r²SCAN gives an O atom (of a hydroxyl; neighbours Zn at 2.07 Å (which has 5 O), In at 2.30 Å (5 O); H at 0.971 Å; 0.97 Å from the defect) at interstitial H (charge -1; as a hydroxyl; nearest metals Zn at 2.4 Å, Ga at 2.4 Å, Zn at 2.5 Å, In at 2.7 Å and In at 2.8 Å) in non-crystalline InGaZnO$_4$ (remark: such values missed their lab check; a learned potential made the glass; metals trap two of the electrons, and in HSE06 such forms are almost never as stable as charge +1) a ¹⁷O NMR quadrupolar coupling parameter C_Q of -5.98 MHz and an electric-field-gradient (EFG) asymmetry η of 0.53.